DFT results

PBEsol predicts that Ti2VSiC4 (P3m1, trigonal) has a ΔHf of -0.05 eV/atom.